DFT results

Task: estimate the r²SCAN+U result for monoclinic AgCoCrF₆ (Pc).
Answer: spin polarisation of a current along its best direction 0.0 %, largest altermagnetic splitting 0.00 eV, mean altermagnetic splitting 0.000 eV and lead of the best altermagnetic order over the best other -1.7 meV per magnetic atom

Task: estimate the r2SCAN meta-GGA result for trigonal Ag₃Fe(CN)₆ (P3̄1m).
Answer: spin polarisation of a current along its best direction 0.0 %, largest altermagnetic splitting 0.00 eV and mean altermagnetic splitting 0.000 eV

Q: What does r²SCAN+U give for tetragonal FeO (P4̄m2)?
A: The spin polarisation of a current along its best direction is 0.0 %, the largest altermagnetic splitting is 0.00 eV, the mean altermagnetic splitting is 0.000 eV and the lead of the best altermagnetic order over the best other is -8.2 meV per magnetic atom.

Q: What does r2SCAN meta-GGA give for Sr2CuNiO4 (P42/mcm)?
A: The spin polarisation of a current along its best direction is 19 %, the largest altermagnetic splitting is 0.34 eV, the mean altermagnetic splitting is 0.036 eV and the lead of the best altermagnetic order over the best other is -28.3 meV per magnetic atom.

Q: What does r2SCAN meta-GGA give for tetragonal SrPbCu₂O₄ (I4mm)?
A: The spin polarisation of a current along its best direction is 7 %, the largest altermagnetic splitting is 0.17 eV, the mean altermagnetic splitting is 0.046 eV and the lead of the best altermagnetic order over the best other is 1.1 meV per magnetic atom.

Q: What does r²SCAN+U give for ScWO4 (Pmc21)?
A: The spin polarisation of a current along its best direction is 0.0 %, the largest altermagnetic splitting is 0.00 eV, the mean altermagnetic splitting is 0.000 eV and the lead of the best altermagnetic order over the best other is -0.3 meV per magnetic atom.

Task: estimate the r²SCAN+U result for Co3MnF12 (P-1).
Answer: spin polarisation of a current along its best direction 0.0 %, largest altermagnetic splitting 0.00 eV and mean altermagnetic splitting 0.000 eV

Task: estimate the r²SCAN+U result for Fe2GaO4 (Imma).
Answer: spin polarisation of a current along its best direction 0.0 %, largest altermagnetic splitting 0.00 eV, mean altermagnetic splitting 0.000 eV and lead of the best altermagnetic order over the best other -10.4 meV per magnetic atom

Q: What does r²SCAN+U give for rhombohedral Ag₂Mn₃Cl₈ (R3̄m)?
A: The spin polarisation of a current along its best direction is 0.0 %, the largest altermagnetic splitting is 0.00 eV and the mean altermagnetic splitting is 0.000 eV.

Task: estimate the r²SCAN+U result for NaNiFeF7 (C2/c).
Answer: spin polarisation of a current along its best direction 0.0 %, largest altermagnetic splitting 0.00 eV and mean altermagnetic splitting 0.000 eV

Task: estimate the r²SCAN+rVV10 result for tetragonal Gd₃CTeBr₂ (I4₁22).
Answer: spin polarisation of a current along its best direction 0.0 %, largest altermagnetic splitting 0.00 eV, mean altermagnetic splitting 0.000 eV and lead of the best altermagnetic order over the best other -10.3 meV per magnetic atom

Task: estimate the r²SCAN+rVV10 result for dolerophanite (Cu₂O(SO₄)).
Answer: spin polarisation of a current along its best direction 0.0 %, largest altermagnetic splitting 0.00 eV, mean altermagnetic splitting 0.000 eV and lead of the best altermagnetic order over the best other -5.2 meV per magnetic atom

Task: estimate the r2SCAN meta-GGA result for Ni4Se5 (C2221).
Answer: spin polarisation of a current along its best direction 29 %, largest altermagnetic splitting 0.48 eV, mean altermagnetic splitting 0.113 eV and lead of the best altermagnetic order over the best other 41.4 meV per magnetic atom

Q: What does r²SCAN+U give for monoclinic Co₂(AsO₄)Cl (P2₁/m)?
A: The spin polarisation of a current along its best direction is 0.0 %, the largest altermagnetic splitting is 0.00 eV, the mean altermagnetic splitting is 0.000 eV and the lead of the best altermagnetic order over the best other is -12.5 meV per magnetic atom.

Task: estimate the r²SCAN+rVV10 result for monoclinic CuF₂.
Answer: spin polarisation of a current along its best direction 0.0 %, largest altermagnetic splitting 0.00 eV, mean altermagnetic splitting 0.000 eV and lead of the best altermagnetic order over the best other -5.6 meV per magnetic atom

Q: What does r²SCAN+U give for tetragonal V₂O(PO₄) (I4₁/amd)?
A: The spin polarisation of a current along its best direction is 0.0 %, the largest altermagnetic splitting is 0.00 eV and the mean altermagnetic splitting is 0.000 eV.

Task: estimate the r²SCAN+U result for tetragonal LiNiF₄ (I4₁md).
Answer: spin polarisation of a current along its best direction 0.0 %, largest altermagnetic splitting 0.00 eV, mean altermagnetic splitting 0.000 eV and lead of the best altermagnetic order over the best other -21.1 meV per magnetic atom

Task: estimate the r²SCAN+U result for CrBrCl (I41md).
Answer: spin polarisation of a current along its best direction 0.0 %, largest altermagnetic splitting 0.00 eV, mean altermagnetic splitting 0.000 eV and lead of the best altermagnetic order over the best other 0.0 meV per magnetic atom

Q: What does r²SCAN+rVV10 give for hauerite (MnS₂) (Pa3̄)?
A: The spin polarisation of a current along its best direction is 0.0 %, the largest altermagnetic splitting is 0.00 eV, the mean altermagnetic splitting is 0.000 eV and the lead of the best altermagnetic order over the best other is -4.9 meV per magnetic atom.

Task: estimate the r²SCAN+rVV10 result for tetragonal K₂OsBr₆ (I4/mmm).
Answer: spin polarisation of a current along its best direction 0.0 %, largest altermagnetic splitting 0.00 eV and mean altermagnetic splitting 0.000 eV

Q: What does r2SCAN meta-GGA give for SrV2H6 (Fd-3m)?
A: The spin polarisation of a current along its best direction is 0.0 %, the largest altermagnetic splitting is 0.00 eV, the mean altermagnetic splitting is 0.000 eV and the lead of the best altermagnetic order over the best other is 0.0 meV per magnetic atom.

Q: What does r²SCAN+U give for wurtzite CoO (P63mc)?
A: The spin polarisation of a current along its best direction is 0.0 %, the largest altermagnetic splitting is 0.00 eV, the mean altermagnetic splitting is 0.000 eV and the lead of the best altermagnetic order over the best other is -34.1 meV per magnetic atom.

Task: estimate the r²SCAN+rVV10 result for MnF3 (C2/c).
Answer: spin polarisation of a current along its best direction 0.0 %, largest altermagnetic splitting 0.00 eV, mean altermagnetic splitting 0.000 eV and lead of the best altermagnetic order over the best other -74.3 meV per magnetic atom

Q: What does r²SCAN+U give for tetragonal MnCrF₄ (I4₁md)?
A: The spin polarisation of a current along its best direction is 0.0 %, the largest altermagnetic splitting is 0.00 eV, the mean altermagnetic splitting is 0.000 eV and the lead of the best altermagnetic order over the best other is -5.4 meV per magnetic atom.

Q: What does r²SCAN+U+rVV10 give for VOBr2 (Ama2)?
A: The spin polarisation of a current along its best direction is 0.0 %, the largest altermagnetic splitting is 0.00 eV, the mean altermagnetic splitting is 0.000 eV and the lead of the best altermagnetic order over the best other is -0.4 meV per magnetic atom.

Q: What does r²SCAN+rVV10 give for FeNb2S4 (Cc)?
A: The spin polarisation of a current along its best direction is 0.0 %, the largest altermagnetic splitting is 0.00 eV, the mean altermagnetic splitting is 0.000 eV and the lead of the best altermagnetic order over the best other is -1.2 meV per magnetic atom.

Task: estimate the r2SCAN meta-GGA result for double perovskite NaLa₂OsO₆.
Answer: spin polarisation of a current along its best direction 0.0 %, largest altermagnetic splitting 0.00 eV, mean altermagnetic splitting 0.000 eV and lead of the best altermagnetic order over the best other -0.6 meV per magnetic atom

Task: estimate the r²SCAN+rVV10 result for monoclinic MnPS₃ (C2/m).
Answer: spin polarisation of a current along its best direction 0.0 %, largest altermagnetic splitting 0.00 eV and mean altermagnetic splitting 0.000 eV

Q: What does r2SCAN meta-GGA give for tetragonal BaPr₂MnS₅ (I4/mcm)?
A: The spin polarisation of a current along its best direction is 0.0 %, the largest altermagnetic splitting is 0.00 eV and the mean altermagnetic splitting is 0.000 eV.

Q: What does r²SCAN+U give for orthorhombic VOCl (Pmmn)?
A: The spin polarisation of a current along its best direction is 0.0 %, the largest altermagnetic splitting is 0.00 eV and the mean altermagnetic splitting is 0.000 eV.

Task: estimate the r²SCAN+rVV10 result for orthorhombic Na₄AgVCl₈ (Cmmm).
Answer: spin polarisation of a current along its best direction 0.0 %, largest altermagnetic splitting 0.00 eV and mean altermagnetic splitting 0.000 eV